DFT results

formula, space group, functional, formation energy [eV per atom], expt.
GeO2, C2/c, MACE-MPA-0 (machine-learned potential), -1.77, GeO2 (phase not stated): formation enthalpy -2.004 eV/atom (298 K)